First-principles data

Compound; Space group; Functional; Nearest-neighbour La–Bi distance [Å]; Y–Y nearest-neighbor distance [Å]
Bi3Y2La3; P6_3/mcm, no. 193; r²SCAN+rVV10; 3.26; 3.31